| Compound | Space group | Functional | Remark | Highest spin moment of any atom [μ_B] | Maximum magnitude of the site-projected orbital moment [μ_B] |
|---|---|---|---|---|---|
| La2FeAlO6 | No. 87 | PBEsol+SOC | not the ground state | 3.953 | 0.020 |